{"formula": "CuC₂NH₂Br", "sg": "P-1, no. 2", "xc": "r2SCAN+D3(BJ)", "longest distance from H to its first shell of neighbours [Å]": 1.083}